Computed values

compound & case & method & remark & result \\
\hline
a free-standing (101) film of 8 cation layers cut from polar orthorhombic (Pca21) Hf0.5Zr0.5O2 & polar axis c, Hf and Zr in alternate planes, with 3 H2O taken up on each face per 37 Å² cell & r2SCAN+rVV10 & not checked against measurements; it may have no barrier to the lower form; only metastable & average Bader charge per cation in cation layer 1 from the P+ surface 2.68 e; average Bader charge per cation in cation layer 2 from the P+ surface 2.66 e; average Bader charge per cation in cation layer 3 from the P+ surface 2.67 e; average Bader charge per cation in cation layer 4 from the P+ surface 2.67 e; average Bader charge per cation in cation layer 5 from the P+ surface 2.68 e; average Bader charge per cation in cation layer 6 from the P+ surface 2.67 e \\
polar o-HfO2 (011) (bulk Pmn2_1, free-standing slab, 2 cation layers) & indices referred to a 3.4 × 5.1 × 3.8 Å cell, clean surfaces, faces labeled by the as-cut polarization & r2SCAN+rVV10 & not checked against measurements; the film left that phase as it relaxed, and what it became depends on the search & average Bader charge per cation in cation layer 1 from the P+ surface 2.63 e; average Bader charge per cation in cation layer 2 from the P+ surface 2.63 e \\
substrate-free ZrO2 film 8 cation layers thick, cut parallel to the (112) plane of the tetragonal P42/nmc crystal & orientation given for a 3.6 × 3.6 × 5.2 Å bulk cell, top and bottom each with 1 × (O exchanged for 2 F) per 37 Å² & r2SCAN+rVV10 & not checked against measurements; it may have no barrier to the lower form; only metastable & cation Bader charge averaged over cation layer 1 on both sides (layer 1 = outermost) 2.69 e; cation Bader charge averaged over cation layer 2 on both sides (layer 1 = outermost) 2.67 e; cation Bader charge averaged over cation layer 3 on both sides (layer 1 = outermost) 2.69 e; cation Bader charge averaged over cation layer 4 on both sides (layer 1 = outermost) 2.68 e \\